DFT results

Compound  Symmetry  System  Method  Remark  Result
α-quartz silica  -  Mg$_{Si}$-C$_{O}$ associate, lowest-energy configuration for each charge state  DD-r²SCAN  the supercell may bias an open shell's anisotropy; depends on the cell's size; not checked against measurements  min eig(P$_{ij}$), elastic dipole tensor, q = -1, E$_{F}$ − E$_{VBM}$ = 0 (positive for expansion) -13.9 eV; intermediate principal double-force moment of the defect (elastic dipole, positive = expansive), charge -1, Fermi level at the top of the valence band 1.3 eV; elastic dipole tensor, max. principal value (q = -1, E$_{F}$ at VBM, > 0 for expansion) 17.0 eV
H-terminated Ge(100)-(2×1) (one H per dimer atom)  -  etch step (*Ge)Ge(OH)3 + HF(g) → *GeH + GeF(OH)3(g) (HF breaking the last Ge-Ge back bond; once the site has reacted with 2 H2O), 1.28 nm² supercell  r²SCAN+rVV10  may include the relief of strain in an etched pit  ΔZPE of reaction (isolated reactants to isolated products) -0.03 eV
N on O's site with added H near the interface of amorphous Al2O3 on ZnO(11-20)  -  2.3 Å into the ZnO from interface 1  HSE  one site in one model; the passivant doesn't stay bonded at the defect  total spin moment in charge state +1 1 Bohr magnetons; Hirshfeld spin on the main spin-bearing atom, N, q = +1 0.75 Bohr magnetons
rupture of the Si–N bond of Si(NHSiH$_{3}$)$_{2}$(NH$_{2}$)-NH$_{2}$ (a molecular model of silicon nitride) by the HF$_{2}$⁻ anion together with the NH$_{4}$⁺ cation in water  -  reactants plus 3 explicit H2O, preformed etchant complex conc. 1 M, associative mechanism  r²SCAN-D4/SMD//B3LYP-D4  this method missed its lab check; ωB97M-V's Si-N barriers are far below those from measured etch rates  activation free energy at 25 °C (largest rise from the reactants or any earlier minimum, on or off the pathway) 29.3 kJ/mol; decadic logarithm of the Eyring–Polanyi rate per bond in s⁻¹ at 25 °C with the pre-formed etchant complex at 1 mol dm⁻³ 7.7
InGaZnO$_{4}$ (amorphous, quench rate = 270 K/ps)  -  O atom (neighbours Ga at 1.99 Å (which has 5 O), In at 2.06 Å (4 O), In at 2.07 Å (5 O); 3.16 Å from the defect) at an O vacancy (charge 0; the missing O was bonded to 2 In, 1 Ga and 1 Zn; nearest metals Zn at 1.8 Å, In at 1.9 Å, In at 2.7 Å, Ga at 3.3 Å and Ga at 3.5 Å), 1 eV line broadening, absolute energy scale set by the measured peak of ZnO  r²SCAN with a full core hole  not checked against measurements; a learned potential made the glass; includes a lasting rearrangement of the glass  absolute height of the 1st of 3 peaks in the oxygen K-edge absorption spectrum 0.98 Mb; O K-edge XANES peak height (absolute cross section, 2nd of 3 peaks) 0.71 Mb; O K-edge absorption cross section at the 3rd of 3 peaks 0.62 Mb
C (carbon)  Fd-3m  Sn$_{C}$-Be$_{C}$ associate, charge +1, spin 1/2, about Cs symmetry, nucleus: C with 4 C at 1.50 to 1.55 Å, 1.5 Å from the atom with the most spin, mean of 2 alike  r²SCAN on HSE06 geometries  in a test radical the isotropic part was over 25% off the all-electron value  ¹³C Fermi contact term a -6.30 MHz; ¹³C anisotropic hyperfine parameter b (A∥ = a + 2b) 1.27 MHz
gas-phase oxidative addition TaHCp2 + CH3OH → TaH2(CH3O)Cp2  -  -  r²SCAN-D4//ωB97X-D3(BJ)  the same calculation in ωB97M-V missed its lab check on transition metals' reaction enthalpies; strong spin-orbit coupling is left out; the path may end in a higher isomer of the product  298 K reaction enthalpy -145.4 kJ/mol
ionization of [La(C$_{2}$H$_{3}$O$_{2}$)(H$_{2}$O)$_{8}$]²⁺ in water to H⁺ and the conjugate base [La(C$_{2}$H$_{3}$O$_{2}$)(OH)(H$_{2}$O)$_{7}$]⁺  -  ligand, in any protonation state: acetate  ωB97M-V/SMD//B3LYP-D4 with no outer waters and a literature proton hydration energy  this method missed its lab check; the method's mean absolute error on like measurements is 4.1 log units  −log K$_{a}$ at 25 °C 11.9; standard free energy of reaction (ΔG°_r, 25 °C) 68.1 kJ/mol
a-In–Ga–Zn–O with cation ratio In:Ga:Zn = 2:1:3  -  Zn atom (bonded to 4 O and 1 H; to 5 O without the defect; 1.76 Å from the defect) at an O vacancy holding one H (charge +1; as H on metal; the missing O was bonded to 1 In, 1 Ga and 2 Zn; nearest metals Zn at 1.8 Å, Zn at 1.9 Å, In at 2.2 Å, Ga at 2.3 Å and Zn at 3.4 Å)  r²SCAN  such values missed their lab check; a learned potential made the glass  zinc-67 quadrupolar coupling C_Q -15.0 MHz; quadrupolar asymmetry 0.88
Si (silicon)  -  C$_{i}$-Al$_{Si}$ associate, μ$_{tot}$(q = 0) = 1 μB, μ$_{tot}$(q = -1) = 0 μB, q = -1 in a metastable atomic configuration  HSE06 + one-dimensional multiphonon theory  such values missed their lab check badly, and real capture can be far faster  direct MPE electron capture cross section at room temperature (initial charge 0) 4.1e-15 cm²; direct MPE electron capture cross section at 150 K (initial charge 0) 3.8e-15 cm²; direct MPE electron capture cross section at 450 K (initial charge 0) 4.3e-15 cm²; electron trapping coefficient at room temperature via direct multiphonon emission, trap charge state 0 prior to capture 8.6e-08 cm³/s; activation energy of the electron capture cross-section near 300 K, charge state 0 0.00 eV
an extra C atom in amorphous Ti42C17N41  -  in one cell, at the most stable site, with nearby atoms C 1.32, Ti 2.12, Ti 2.13, Ti 2.14, Ti 2.29 Å away  r²SCAN  a most stable site has a host atom moved to another place, and a lower one may have been missed; a learned potential made the glass  frequency of the lowest of three localized C vibrations with the host held fixed 390 cm-1; C local vibrational mode (LVM) frequency (middle of three, fixed host) 593 cm-1; wavenumber of the highest of three localised carbon modes in a rigid host 1132 cm-1
Re_Mo+O_Se complex, two substituents on neighbouring sites, in isolated free-standing monolayer 2H-MoSe$_{2}$  -  -  rev-vdW-DF2  not checked against measurements  formation energy when neutral (from hcp Re, O2 gas, bcc Mo and solid Se) 0.30 eV
AlN (aluminum nitride)  -  C$_{N}$-C$_{N}$ associate, charge +3, spin 1/2, about Cs symmetry, nucleus: Al with 3 N at 1.81 to 2.19 Å, 2 C at 1.93 to 2.24 Å and 2 Al at 2.61 Å, 2.24 Å from the atom with the most spin  HSE  the isotropic part lacks core polarization  a$_{iso}$(²⁷Al) 146 MHz; ²⁷Al dipolar hyperfine coupling b (A$_{∥}$ = a$_{iso}$ + 2b) 15.0 MHz
cubic scandium oxide  -  Be$_{Sc}$ defect, 24d Wyckoff site with 6 oxygen neighbors, average site–O distance 2.12 Å  r²SCAN with HSE06 band edges  this method missed its lab check  q$_{max}$ (stable charge states) 3 e; minimum stable charge state -1 e
fluorinated bixbyite Y$_{2}$O$_{3}$(111), with 9.3 F per nm²  -  etch step *YF2 + *O + HF(g) + HF(g) → *YF2-F + *O-H + HF(g) (HF splitting its H-F bond over YF2 and O, with a second HF as the proton's relay), r(Y–O) 2.20, 2.22, 2.28 and 2.33 Å, r(Y–F) 2.29 and 2.38 Å in the initial state, 1.94 nm² cell  rev-vdW-DF2//r²SCAN+rVV10  not checked against measurements; no saddle was found; the barrier from the intact adsorbed state is unknown; the surface has many forms, and lower ones may exist  overall energy barrier (largest increase from any state to a subsequent one, including desorption) 0.75 eV
the reactant complex of the gas-phase protolysis Pt(OH)F5 + H2O → Pt(OH)2F4 + HF  -  triplet  PW6B95-D3(BJ)//ωB97X-D3(BJ)  not checked against measurements; strong spin-orbit coupling is left out  ΔH_298 with respect to the isolated reactants -47.8 kJ/mol
α-alumina  R-3c  Nb$_{Al}$ defect, charge 0, spin 1, about C3 symmetry, nucleus: Al with 6 O at 1.84 to 2.00 Å, 3.49 Å from the atom with the most spin, mean of 3 alike  HSE  the isotropic part lacks core polarization  a$_{iso}$(²⁷Al) 7.74 MHz; ²⁷Al dipolar hyperfine coupling b (A$_{∥}$ = a$_{iso}$ + 2b) 0.75 MHz
surface obtained by adding 15.2 S atoms per nm² to bare Mo(100)  -  recoil ejection of S from the surface, outward normal impulse on an outermost sulfur atom bound to the surface via 3 molybdenum neighbors, 0.79 nm² simulation cell at 0 K  r²SCAN molecular dynamics  this method missed its lab check on differences between elements' cohesive energies  threshold recoil energy 6.20 eV; threshold recoil energy / frozen-atom removal energy 1.04
GeSe$_{2}$ in the amorphous state  -  one HF molecule  rev-vdW-DF2 on r²SCAN+rVV10 geometries  not checked against measurements; a learned potential made the glass  incorporation energy at the lowest-energy site (relative to the isolated gas species, negative if bound, median of 5 supercells) -0.42 eV
AlH(CH$_{3}$)$_{2}$ on Al/Co-terminated CoAl(110) in the presence of preadsorbed CH$_{2}$CHCH$_{2}$ (3.3 × 10¹⁴ cm⁻²)  -  0.91 nm² surface supercell  r²SCAN+rVV10//rev-vdW-DF2  the same calculation in rev-vdW-DF2 missed its lab check on clean surfaces; an adsorbed state may be short-lived; it may split as it lands; the slab's lower magnetic state isn't used  ΔE$_{ads}$ relative to the clean surface (positive = weaker adsorption) 0.03 eV
cubic BAs  F-43m  interstitial Au  DD-RSH-CAM  a lower state may be missing; not converged with the cell's size; spin-orbit coupling matters here, and is left out; less sure for a partly filled d or f shell; a charge may not be stable; this method missed its lab check  trap level E$_{t}$ − E$_{v}$ (0/-1) 1.43 eV; trap depth E$_{c}$ − E$_{t}$ (0/-1) 0.36 eV
aqueous exchange reaction with reactants CH$_{3}$COOH + Zr(OH)$_{3}$(OZr(OH)$_{3}$) and products Zr(OH)$_{3}$(OC(O)(CH$_{3}$)) + Zr(OH)$_{4}$  -  1 mol dm⁻³ in pure water, undissociated forms, no explicit solvent  LC-ωPBE-D3(BJ)/SMD//B3LYP-D4  checked against only a few measurements  change in Gibbs energy on reaction at 25 °C 6.9 kJ/mol
subsurface O interstitial at the Ru(10-15) stepped surface  -  4.9 O/nm² adlayer (5 per cell), weakest-bound atom placed in its most stable position 2.15 to 4.3 Å beneath the surface, all others adsorbed  rev-vdW-DF2  this method missed its lab check on pure metals  energy difference ΔE with respect to O at the surface adsorption site 3.79 eV
ordered AlSb$_{0.75}$As$_{0.25}$  P-43m  Ta$_{i}$ defect, atomically ordered alloy  HSE  a lower state may be missing; this method missed its lab check on levels  emission bandwidth at room temperature for hole capture by a center of charge +1 0.20 eV
model 2 of the amorphous SiO$_{2}$/amorphous InGaZnO$_{4}$ heterostructure  -  O atom (bonded to 1 Zn at 1.93 Å and 2 In at 2.06 Å; 2.7 Å from the defect's centre; 2.8 Å into the amorphous InGaZnO4 from the interface) at a Ga vacancy with added H (charge -2; 1.1 Å into the amorphous InGaZnO4 from the interface) in a stack  r²SCAN ΔSCF on HSE06 geometries  atoms' shifts narrowly missed their lab check; one small model of the interface; includes a wider rearrangement of the stack; atoms move off their sites  ΔE$_{B}$(O 1s) relative to the same atom in the defect-free system -0.64 eV
a-In–Ga–Zn–O with cation ratio In:Ga:Zn = 3:2:1  -  O atom (bonded to 2 Ga and 1 Zn; 2.29 Å from the defect) at interstitial H (charge -1; as H on metal; nearest metals Ga at 1.6 Å, Zn at 1.8 Å, Ga at 2.9 Å, Ga at 3.2 Å and In at 3.4 Å)  r²SCAN  such values missed their lab check; a learned potential made the glass; usually not the lowest form at this charge  ¹⁷O quadrupole coupling C_Q (eQV_zz/h) 5.10 MHz; quadrupolar asymmetry 0.42
beta-silicon nitride  P6$_{3}$/m  V$_{N}$-C$_{N}$ associate, first N site 3-coordinate by Si, mean 1.73 Å, second N site 3-coordinate by Si, mean 1.74 Å, spin-only moments 0 μB (charge 0) and 1 μB (charge -1)  DD-r²SCAN  such values missed their lab check  Franck–Condon energy E$_{FC}$ in final charge state 0, from the ground-state geometry of initial charge state -1 1.22 eV; Franck–Condon energy E$_{FC}$ in final charge state -1, from the ground-state geometry of initial charge state 0 1.67 eV
Ni(cyclo[C(CHCH3)CHCHCHCH])(EtCp) adsorbed on Al-terminated NiAl(100)  -  -  rev-vdW-DF2  this method missed its lab check; a bond is so stretched that an adsorbate may be little more than its pieces  formation energy w.r.t. Ni(s) + CH$_{4}$(g) + H$_{2}$(g) 10.19 eV
MgO  Fm-3m  Li on Mg's site next to Ti on Mg's site, in its lowest form at each charge  r²SCAN  not checked against measurements  trap level E$_{t}$ − E$_{v}$ (+1/0) 3.05 eV; pressure coefficient of the (+1/0) charge transition level with respect to the valence band edge 3 meV/GPa; pressure coefficient of the (+1/0) transition level relative to the conduction band, as depth below the CBM 58 meV/GPa
clean RuO$_{2}$(110) surface  -  etch step *OH + *OH → *O + H2O(g) (H2O forming from OH and a neighbouring OH; once the site has reacted with 2 HCl), surface unit cell of 1.18 nm²  r²SCAN+rVV10  r2SCAN+rVV10's magnetism here may be an artefact  transition-state Bader charge of the reacting H atom 0.62 e
oxygen interstitial near the heterointerface of an amorphous Al$_{2}$O$_{3}$ film on amorphous InGaZn$_{4}$O$_{7}$  -  amorphous Al$_{2}$O$_{3}$ layer, 0.1 Å away from interface 1, bonded to 2 oxygen when the charge is +2, and to 2 aluminum and 3 zinc when it is -2  HISS  one site in one model; not converged with the cell's size; its depth differs with its charge; the same calculation in HSE06 missed its lab check  effective correlation energy U for defect charge q = +1 -0.15 eV
ScAl  Pm-3m  Na migration by the vacancy mechanism, on Al's site, paired with a vacancy of Al  r²SCAN  -  Bader charge on Na at the saddle point 0.66 e; μ(Na) at the transition state 0 Bohr magnetons; V$_{rel}$ (saddle point) 19.4 Å^3; minimum Na-Sc distance at the transition state 2.96 Å; minimum Na-Al distance at the transition state 3.17 Å